At the PET-OMat-S (machine-learned potential) level, the (110) surface of NiCuZnAl (F-43m) (8.2 Å film) shows a surface energy of 1.31 J/m2.

According to r²SCAN, a (001)-oriented surface of AuSnSb (Pbca, No. 61) (film 13.1 angstroms in thickness) has a surface energy of 0.51 J/m2.

According to PBEsol, a (0001)-oriented surface of Ta₂Mo₅ (R3̄m, No. 166) (film 6.4 angstroms in thickness) has a surface energy of 3.35 J/m2.

At the PET-OMat-S (machine-learned potential) level, a (100)-oriented surface of MgCu₂GeSe₄ (I4̄2m, No. 121) (film 11.4 angstroms in thickness) shows a surface energy of 0.63 J/m2.

At the HSE06 level, a (100)-oriented surface of InGaSSe (Pmn2₁, No. 31) (film 11.7 angstroms in thickness) (remark: doubtful: it includes the strain energy of another functional's geometry) shows a surface energy of 0.47 J/m2.

According to HSE12s, a (101̄1)-oriented surface of CaZrO₃ (calcium zirconium trioxide) (R3̄, No. 148) (film 9.2 angstroms in thickness) (remark: doubtful: it includes the strain energy of another functional's geometry) has a surface energy of 1.35 J/m2.

At the PBEsol level, the (10-10) surface of Ti5Si (R32) (5.7 Å film) shows a surface energy of 2.24 J/m2.

At the HSE06 level, a (001)-oriented surface of In₂VO₅ (Cmcm, No. 63) (film 10.3 angstroms in thickness) (remark: doubtful: it includes the strain energy of another functional's geometry) shows a surface energy of 0.50 J/m2.

At the PET-OMat-S (machine-learned potential) level, a (100)-oriented surface of GdVO₄ (gadolinium orthovanadate) (I4₁/amd, No. 141) (film 3.6 angstroms in thickness) shows a surface energy of 0.58 J/m2.

At the PET-OMat-S (machine-learned potential) level, a (010)-oriented surface of TiCoNi₂Al₂ (Cmmm, No. 65) (film 18.6 angstroms in thickness) shows a surface energy of 1.38 J/m2.

At the r2SCAN+SOC level, a (001)-oriented surface of Ca₅Pt₂ (C2/c, No. 15) (film 3.7 angstroms in thickness) (remark: doubtful: it includes the strain energy of another functional's geometry) shows a surface energy of 0.72 J/m2.

At the PBEsol level, a (101̄0)-oriented surface of Sr₂YS₃ (P3̄m1, No. 164) (film 10.5 angstroms in thickness) shows a surface energy of 1.00 J/m2.

At the r²SCAN level, a (101̄0)-oriented surface of Hf₂Co₃Ge (P6₃/mmc, No. 194) (film 4.3 angstroms in thickness) shows a surface energy of 2.58 J/m2.

According to BLYP, a (100)-oriented surface of LaAu₂GaSi (P4/nmm, No. 129) (film 8.7 angstroms in thickness) (remark: doubtful: it includes the strain energy of another functional's geometry) has a surface energy of 0.72 J/m2.

According to rev-vdW-DF2, the (001) surface of Ta3W2Mo2 (P-1) (11.9 Å film) (remark: doubtful: it includes the strain energy of another functional's geometry) has a surface energy of 3.59 J/m2.

At the r²SCAN level, a (001)-oriented surface of Cr₃C (Pnma, No. 62) (film 4.5 angstroms in thickness) shows a surface energy of 2.98 J/m2.